{"formula": "CuPtCoRu", "sg": "#99", "xc": "SevenNet-0 (machine-learned potential)", "atomic volume [Å3/atom]": 13}
{"formula": "ordered Ga0.5Al0.5P0.25As0.75", "sg": "#115", "xc": "GGA-PBEsol", "E_f [eV per atom]": -0.4}
{"formula": "ordered Mg0.5Cd0.5Ni2O4", "sg": "#216", "xc": "DFT-LDA", "atomic volume [Å3/atom]": 10}
{"formula": "TaScB2", "sg": "#31", "case": "uniaxially strained by +1.5% along [010]", "xc": "GGA-PBEsol", "maximum first-shell bond length around tantalum [Å]": 2.610, "average lateral strain [%]": -0.293}